TaZr2W3C3 (space group No. 156) by GGA-PBEsol (remark: without LO-TO splitting) => ω_max(Γ) 667 1/cm
In4Al2PSb5 (space group No. 156) by r²SCAN => a 4.451 Å, length of lattice vector c 22.10 Å, ρ 5.048 g/cm3, average nearest-neighbor distance ⟨d_NN⟩ 2.703 Å, minimum first-shell distance around In 2.572 Å, distance from In to its farthest first-shell neighbor 2.839 Å
indium(I) tetrafluoroborate (space group No. 121) by HSE06+BSE => binding energy of the lowest Q = 0 exciton 1.295 eV, optical gap (lowest bright exciton) 4.308 eV, refractive index n at 589 nm with electron-hole interaction 1.750
vanadium diboride (space group No. 166), uniaxial strain ∥ [0001]: +0.8% by r²SCAN => a 2.928 Å, length of lattice vector c 20.18 Å, ρ 4.825 g/cm3, average nearest-neighbor distance ⟨d_NN⟩ 1.874 Å, minimum first-shell distance around B 1.691 Å, distance from B to its farthest first-shell neighbor 1.788 Å; vs lab value: unstrained VB2 (hexagonal, P6/mmm): density 5.1 g/cm³ (theoretical density)
MgTaCo2 (space group No. 123) by HISS => calculated bandgap 0.00 eV
NbAl (space group No. 129) by r²SCAN => average volume per atom 17.3 Å³ per atom
Y2NiMg (space group No. 123) by PBEsol+DMFT => calculated bandgap 0.00 eV
sodium hydrogen selenide (space group No. 166) by MACE-MPA-0 (machine-learned potential) => wavenumber of the lowest-lying optical phonon at the Brillouin zone centre (negative if imaginary) -96.09 1/cm
MgVPO2F8 (space group No. 8) by BEEF-vdW => average volume per atom 14.8 Å³ per atom
Al3PAs2 (space group No. 156) by r²SCAN (remark: without LO-TO splitting) => ω_max(Γ) 435 1/cm
HgSbO2F (space group No. 11) by HSE => calculated E_g^dir 2.065 eV
Sc2Au3Zn (space group No. 164) by r²SCAN => E_f -0.72 eV/atom